First-principles data

When triclinic Mg2Zn3CdSe6 in P1 is calculated with PBEsol, the ⟨ε∞⟩ is 6.301 and the long-wavelength refractive index n∞ averaged over polarisation directions is 2.510.
We ran HSE06+D3 on triclinic HHgCl3 in P-1 (remark: without LO-TO splitting) and found that its highest Γ-point phonon frequency is 2805 cm-1.